DFT results

Ge2TeSe [R3m, no. 160] was studied in r2SCAN+rVV10, where its modulus of rigidity (G) equals 27 GPa and its modulus of elasticity equals 65 GPa. Within r2SCAN+U, WPuO6 [R-3, no. 148] is found to have a bulk modulus B of 33 GPa. Within DFT (r2SCAN), Be2K2Si3O9 [P2_1/c, no. 14] is found to have a modulus of rigidity (G) of 50 GPa and a modulus of elasticity of 124 GPa. CdMgSe4 [R-3, no. 148] (temperature: 300) was studied in r2SCAN+rVV10, where its phonon thermal conductivity along the c axis at room temperature from r2SCAN Boltzmann transport calculations equals 1.64 W/mK. Within DFT-PBEsol, BeAlCrSe4 [Imma] is found to have a modulus of rigidity (G) of 46 GPa and a modulus of elasticity of 116 GPa. Within DFT (r2SCAN), ZnPd4IrGe [P4/mmm, no. 123] is found to have a theoretical density of 11.71 g/cm^3, an energy above the lowest-energy combination of other phases of 242 meV/atom, a crystal binding energy relative to isolated atoms of 4.30 eV per atom and a DOS at E_F of 0.69 per eV per atom. Within Boltzmann equation in the hybrid HSE06, with O's mass set to 4, rock-salt NiO (temperature: 300, mass of: O, mass: 4.0) is found to have a mean relative phonon linewidth at room temperature (BTE, HSE06, one element's mass changed) of 1.13 %, a wave-like tunneling fraction of κ_L at room temperature from the HSE06 Boltzmann transport equation with one element's atomic mass altered of 0.17 %, a relative contribution of four-phonon processes to the scattering of heat-carrying modes at room temperature, from the HSE06 Boltzmann transport equation with the atomic mass of one element modified of 9.8 % and a MFP above which phonons carry half of the heat at room temperature (HSE06 Boltzmann transport, mass of one element altered) of 163.5 nm. TiZnCu2Te4 [P-42m, no. 111] was studied in DFT (r2SCAN), where its modulus of rigidity (G) equals 21 GPa and its modulus of elasticity equals 50 GPa. Within DFT (r2SCAN), Ge3W2O12 [R-3c] is found to have a volume per atom of 15.7 Å³/atom. zinc-blende CdTe [F-43m] was studied in r2SCAN+rVV10, Reuss's bound at 300 K, where its bulk modulus in the Reuss approximation at room temperature from the r2SCAN meta-GGA equals 42.0 GPa. Measurements on CdTe (F-43m) find a bulk modulus of 42.4 GPa (cubic, 298 K). Al4Ir2Re3W [P4mm, no. 99] was studied in DFT (r2SCAN), where its total magnetic moment per atom equals 0.00 μ_B/atom. Within DFT-PBEsol, Sc7As4Te3 [R-3m, no. 166] is found to have a theoretical density of 5.45 g/cm^3, an energy above the lowest-energy combination of other phases of 11 meV/atom and a DOS at E_F of 0.40 per eV per atom. Within DFT (r2SCAN), Fe5Ga [Cmmm] is found to have a maximum local magnetic moment of 2.82 μB, a net magnetization of 2.11 T, a magnitude of the spin polarisation P at the Fermi energy of 34 % and an energy change from FM to the most stable non-FM ordering of 82 meV per magnetic atom. La4IrO7 [C2/m] was studied in DFT (r2SCAN) (remark: the magnetic order is undecided), where its maximum local magnetic moment equals 0.17 μB, its net magnetization equals 0.02 T, its magnitude of the spin polarisation P at the Fermi energy equals 26 % and its energy change from FM to the most stable non-FM ordering equals 0.0 meV per magnetic atom. Within hybrid DFT (HSE06), Cs2Te3 [Cmc2_1, no. 36] (temperature: 300) is found to have a HSE06 BTE lattice thermal conductivity κ_L in the best-conducting direction at room temperature of 0.30 W/mK, a HSE06-BTE average κ_lat at room temperature with no isotope scattering of 0.26 W/mK, a Γ_4ph/Γ_total of heat-carrying modes (300 K, BTE, HSE06) of 15.8 %, a phonon mean free path at 50% cumulative lattice thermal conductivity at room temperature (BTE, HSE06) of 7.2 nm, an a-axis lattice thermal conductivity at room temperature (BTE, HSE06) of 0.30 W/mK and a lattice thermal conductivity κ_b at room temperature from HSE06 BTE calculations of 0.24 W/mK. γ-MnS [P6_3mc, no. 186] was studied in r2SCAN+rVV10, with HSE06's ε∞, where its ε(0) equals 7.5. Experimentally, MnS (P63mc) has a static permittivity of 8.2 (γ).